tetragonal Sr2BaSiO [P4/mmm] by hybrid DFT (HSE06) → calculated band gap Eg 0.00 eV
tetragonal EuClF [P4/nmm] by DFT (r2SCAN) → calculated minimum direct band gap 0.81 eV
monoclinic PrLaCs2S4 [P2/m] by r2SCAN+rVV10 → hole effective mass at 3° from the a axis 1.1 m₀, mh* along b 1.1 m₀, hole eff. mass (3° from ab-plane normal) 2.7 m₀
orthorhombic Ca6GeSi2 [Immm] by DFT (r2SCAN) → net magnetization 0.21 μB/atom
CuGa4 [Cmmm] by DFT (r2SCAN) → size of the Ga NMR quadrupolar coupling CQ 14.8 MHz, highest NQR transition frequency for Ga 7.63 MHz
orthorhombic Ga5PdSc6 [Cmmm] by DFT (r2SCAN) → absorption cross section per unit volume of a small sphere in water from 400 to 700 nm 15 μm²/μm³, absorption cross section per unit volume of a small sphere in water from 700 to 1350 nm 4.6 μm²/μm³
tetragonal AgPd2Ni [P4/mmm] by DFT (r2SCAN) → ε1 at 633 nm -12, Im(ε) at 633 nm 19
orthorhombic ReHo3B7 [Cmcm] by DFT (r2SCAN) → ΔEf -0.71 eV per atom